Computed values

Compound, Symmetry, System, Theory, Remark, Result, experiment
WV₃SeTe₇, No. 160, "neutral Se antisite on the Te site (Se_Te) (site 7 of 7), 36-atom host supercell, chemical potentials taken from the elemental phases", r2SCAN+rVV10, -, formation energy -0.64 eV, -
InB2P2As, P3m1, "Se substituting for As, 1 in 4", PBEsol, -, density of states within about 0.4 eV of the Fermi level 0.256 states/eV per atom, -
BaZn, P63/mmc, -, AM05, doubtful: it includes the strain energy of another functional's geometry, formation energy -0.03 eV/atom, -
Ge₇C₅, No. 8, "Al at the Ge position (Al_Ge) (site 5 of 7), substituted fraction x = 1/21", PBEsol, -, substitution energy -0.67 eV, -
Au5In2Sb2, P-3m1, "(11-20) surface, 6.1 Å film", HSE06, doubtful: it includes the strain energy of another functional's geometry, surface energy 0.53 J/m2, -
K2VBr6, C2/m, "(001) surface, 11.8 Å film", HSE06, -, largest spin moment on one atom 1.063 μB, -
tantalum titanium carbide (Ta₄TiC₅), No. 166, "B at the C position (B_C) (site 2 of 3), substituted fraction x = 1/20", r2SCAN+SOC, doubtful: it includes the strain energy of another functional's geometry, substitution energy 0.11 eV, -
MgZn2P2, P-3m1, "(11-20) surface, 9.8 Å film", WC, doubtful: it includes the strain energy of another functional's geometry, surface energy 0.90 J/m2, -
SrH2PbO2Br2, Cm, -, MACE-MPA-0 (machine-learned potential), -, formation energy -1.70 eV/atom, -
TaW3Se5Te3, P3m1, "neutral Te vacancy (site 1 of 3), 48-atom cell", r2SCAN+rVV10, -, mean outward shift of the defect site's first shell of neighbours -0.128 Å; largest shift of a host atom 0.155 Å, -
Pd3Bi, Pmma, "(100) surface, 11.7 Å film", HSE12, -, work function 4.51 eV, -
K₂TaBr₄I₂, No. 139, -, PET-MAD-S 1.6 (machine-learned potential), -, formation energy -1.44 eV/atom, -
Fe₄Te₃SeS₄, No. 8, -, mBEEF, -, formation energy -0.23 eV/atom, -
rutile titanium(IV) oxide, No. 136, "La at the Ti position (La_Ti), with 25% lanthanum", HSE06, -, calculated gap between filled and empty levels 2.580 eV; net spin moment of the cell 1 μB; largest spin moment on one atom 0.815 μB, -
K₂LiBO₃, No. 5, "neutral K-site vacancy (V_K) (14-fold site), 28-atom simulation cell", HSE06, -, calculated widest gap near the Fermi level 4.978 eV; calculated gap between filled and empty levels 0.148 eV; net spin moment of the cell 1 μB; largest spin moment on one atom 0.172 μB, -
calcium tin telluride (CaSn₂Te₃), No. 164, "(10-10) face, 15.4 Å slab", LDA, -, ionization potential 5.03 eV, -
GaAl₅P₄As₂, No. 8, "neutral As-site vacancy (V_As) (next to 2 Al and 2 Ga), 36-atom simulation cell", B3LYP, -, largest spin moment on one atom 0.084 μB, -
Cs₄TeSSe₄, No. 8, -, HSE06, -, calculated band gap 1.89 eV, -
K16Au4TeCl11, I4/mmm, -, r2SCAN+rVV10, -, calculated widest gap near the Fermi level 3.153 eV; calculated gap between filled and empty levels 0.000 eV, -
L21 ScPd₂In, -, "(110) face, 6.9 Å slab", HISS, doubtful: it includes the strain energy of another functional's geometry, surface energy 1.31 J/m2, -
intermetallic CoPd, No. 187, "(11-20) face, 6.6 Å slab", HSE06, -, calculated band gap 0.00 eV, "bulk Pd0.5Co0.5 (alloy): band gap = 0 eV (metallic, no gap)"
LaNiCuSi2, -, "(100) film, about 8 Å thick (on the ordered crystal's own axes), with Zn for the outermost Cu", HSE06, -, calculated band gap 0.00 eV, -
Y2MnGa3, P63/mmc, "(10-10) surface, 4.8 Å film", HSEsol, doubtful: it includes the strain energy of another functional's geometry, surface energy 1.21 J/m2, -
intermetallic AgCu₂Al₄, No. 107, "Zn at the Cu position (Zn_Cu) (next to 8 Al and 4 Cu), substituted fraction x = 1/10", LDA, -, density of states within about 0.4 eV of the Fermi level 0.343 states/eV per atom, -
intermetallic LaPd₅Al₂, No. 139, "(100) face, 10.4 Å slab", r²SCAN, -, mean distance to the nearest neighbour 2.619 Å; distance between the film's outermost nuclei 8.667 Å; shortest distance between two atoms 2.466 Å, -
CsTl₃Cd₂Ti₂O₈, No. 81, -, r²SCAN, -, formation energy -1.93 eV/atom, -
Zr3Nb2N5, C2/m, "neutral H interstitial, 30-atom cell, from the pure elements", rev-vdW-DF2, doubtful: it includes the strain energy of another functional's geometry, formation energy 1.42 eV, -
B1 cerium(III) nitride, -, "(110) face, 7.1 Å slab", PBEsol, -, density of states within about 0.2 eV of the Fermi level 2.384 states/eV per atom, -
intermetallic Sc₂Co₂Zn, -, "(100)-cut slab, approximately 10 Å thick, indexed in the ordered unit cell, with Fe on the outermost Co sites", PBEsol, -, work function 4.00 eV, -
Ca3STe2, P63/mmc, -, LDA, -, electron effective mass 0.46 m_e, -
V2AlN, R-3m, "(11-20) surface, 4.3 Å film", PET-OMat-S (machine-learned potential), -, surface energy 2.13 J/m2, -
thorium iridium germanide (ThIr₂Ge₂), No. 67, "In at the Ge position (In_Ge) (5-fold site), substituted fraction x = 1/12", r²SCAN, -, density of states within about 0.4 eV of the Fermi level 0.471 states/eV per atom, -